Simulation summary

compound	symmetry	functional	remark	E_form [eV atom⁻¹]
Ba2HfPdO6	Fm-3m	LDA	doubtful: it includes the strain energy of another functional's geometry	-2.8
sodium cadmium iridium hydride (NaCdIrH6)	F-43m, No. 216	PET-MAD-S 1.6 (machine-learned potential)	-	-0.2